HISS predicts that Al_Ga near the interface of pseudomorphic Al0.25Ga0.75N on GaN(0001) (3.6 Å into the GaN from interface 1, the Ga face, (0001), of GaN against Al0.25Ga0.75N, at a site bonded to 4 N, Fermi level at the VBM of GaN, against fcc Al and α-Ga) (remark: one site in one model; a hybrid's energy for a metal is a doubtful reference; not checked against measurements) has a formation energy (q = 0) of -1.94 eV.